formula & functional & remark & result \\
\hline
Ge$_2$Sb$_2$Te$_5$(0001) covered by BaCu$_2$Se$_2$(101) & r2SCAN+rVV10 & - & work per unit area to separate the interface into two free surfaces 0.38 J/m²; shortest film–substrate distance 2.72 angstrom; interface dipole Δ -0.07 eV \\
Cu$_2$ZnGeTe$_4$(001) covered by MgRh$_2$O$_4$(100) & r2SCAN+rVV10 & - & work per unit area to separate the interface into two free surfaces 1.37 J/m² \\
SrIn$_2$P$_2$(0001) covered by Y$_2$Ge$_2$O$_7$(100) & r2SCAN+rVV10 & - & work per unit area to separate the interface into two free surfaces 0.99 J/m²; interface dipole Δ -0.83 eV \\
V(100) covered by NbAs(001) & r2SCAN+rVV10 & the work of separation and contact potential missed their lab checks & work per unit area to separate the interface into two free surfaces 3.08 J/m²; Φ(film) − Φ(substrate) 0.61 eV \\
NbAs(001) covered by Ti$_2$O$_3$(11$\bar{2}$0) & r2SCAN+rVV10 & the work of separation and contact potential missed their lab checks & work per unit area to separate the interface into two free surfaces 1.06 J/m²; Φ(film) − Φ(substrate) -0.75 eV \\
BaHfN$_2$(001) covered by AlInAs$_2$(001) [zincblende (100)] & r2SCAN+rVV10 & - & work per unit area to separate the interface into two free surfaces 1.59 J/m²; shortest film–substrate distance 1.86 angstrom; interface dipole Δ 3.32 eV \\
FeGa$_3$(101) covered by t-HfO$_2$(100) & r2SCAN+rVV10 & - & work per unit area to separate the interface into two free surfaces 1.35 J/m² \\
ZrRu(110) covered by TaN(10$\bar{1}$0) (P$\bar{6}$2m) & r2SCAN+rVV10 & - & work per unit area to separate the interface into two free surfaces 3.47 J/m²; shortest film–substrate distance 2.24 angstrom; Φ(film) − Φ(substrate) 0.47 eV \\
NbP(001) covered by ZrW$_2$(100) & r2SCAN+rVV10 & the work of separation and contact potential missed their lab checks & work per unit area to separate the interface into two free surfaces 4.01 J/m²; Φ(film) − Φ(substrate) -0.43 eV \\
LaFeO$_3$(110) covered by Si$_2$N$_2$O(100) & r2SCAN+rVV10 & - & work per unit area to separate the interface into two free surfaces 3.04 J/m² \\
NbAs(001) covered by ZrW$_2$(100) & r2SCAN+rVV10 & the work of separation and contact potential missed their lab checks & work per unit area to separate the interface into two free surfaces 3.35 J/m²; Φ(film) − Φ(substrate) -0.27 eV \\
Pt$_3$Te$_4$(0001) covered by NbP(001) & r2SCAN+rVV10 & the work of separation and contact potential missed their lab checks & work per unit area to separate the interface into two free surfaces 0.81 J/m²; Φ(film) − Φ(substrate) -0.16 eV \\
BiPO$_4$(10$\bar{1}$0) covered by AlAs(110) & r2SCAN+rVV10 & - & work per unit area to separate the interface into two free surfaces 0.94 J/m²; interface dipole Δ -0.36 eV \\
SiO$_2$(001) (P4$_3$2$_1$2) covered by polar orthorhombic ZrO$_2$(100) & r2SCAN+rVV10 & - & work per unit area to separate the interface into two free surfaces 2.45 J/m²; interface dipole Δ -0.80 eV \\
Pb(111) on TiO2(110) (rutile structure) & r2SCAN+rVV10 & this method failed a lab check: a work of adhesion's change between two substrates & reversible work per unit area to separate the interface into two free surfaces 0.54 J/m²; work of adhesion (capped at twice the metal surface energy) 0.54 J/m²; equilibrium wetting angle θ$_{eq}$ 81 ° \\
ZnAl$_2$O$_4$(111) covered by SnWO$_4$(010) & r2SCAN+rVV10 & - & work per unit area to separate the interface into two free surfaces 1.56 J/m²; interface dipole Δ -1.22 eV \\
P63/mmc BaNiO3(11-20) covered by Fd-3m ZnAl2S4(100) & r2SCAN+rVV10 & - & work per unit area to separate the interface into two free surfaces 1.14 J/m²; shortest film–substrate distance 1.92 angstrom; interface dipole Δ 2.01 eV \\
Rh(001) in contact with AlPO$_4$(10$\bar{1}$2) & r2SCAN+rVV10 & this method failed a lab check: a work of adhesion's change between two substrates & reversible work per unit area to separate the interface into two free surfaces 0.87 J/m²; work of adhesion (capped at twice the metal surface energy) 0.87 J/m²; equilibrium wetting angle θ$_{eq}$ 136 ° \\
GaAs(100) covered by AlAs(100), lattice match 2 & r2SCAN+rVV10 & - & reversible work per unit area to separate the interface into two free surfaces 2.58 J/m² \\
Al(001) on LiAlO2(100) (γ-LiAlO2 structure) & r2SCAN+rVV10 & this method failed a lab check: a work of adhesion's change between two substrates & reversible work per unit area to separate the interface into two free surfaces 0.90 J/m²; work of adhesion (capped at twice the metal surface energy) 0.90 J/m²; equilibrium wetting angle θ$_{eq}$ 104 ° \\
trigonal SiO$_2$(01$\bar{1}$1) covered by rhombohedral Al$_2$O$_3$(01$\bar{1}$2) & r2SCAN+rVV10 & - & work per unit area to separate the interface into two free surfaces 1.48 J/m²; interface dipole Δ -0.49 eV \\
I4/mcm KInTe2(211) on Cmc21 Si2N2O(100) & r2SCAN+rVV10 & - & work per unit area to separate the interface into two free surfaces 1.10 J/m²; interface dipole Δ -0.66 eV \\
Y$_3$Al$_5$O$_{12}$(110) covered by hexagonal NbN(10$\bar{1}$0) & r2SCAN+rVV10 & this method failed a lab check: work of separation & work per unit area to separate the interface into two free surfaces 1.41 J/m² \\
Cu$_2$CdSiTe$_4$(001) covered by Zn$_2$SnO$_4$(001) [spinel (100)] & r2SCAN+rVV10 & - & work per unit area to separate the interface into two free surfaces 0.83 J/m²; interface dipole Δ -0.26 eV \\